formula & symmetry & system & theory & remark & result \\
\hline
C6H6Se4 & P21, No. 4 & at 1 GPa & rVV10 & - & calculated smallest direct gap 0.651 eV \\
ThCr2Si2-type NpCo2Si2 & - & - & GGA-PBEsol & not the ground state & c13 120.8 GPa; c33 266.6 GPa; c44 118.9 GPa; maximum site-projected spin moment 3.144 Bohr magnetons; Poisson's ratio νH in the Hill approximation 0.264; longitudinal sound speed in the polycrystalline material 5.488 km/s \\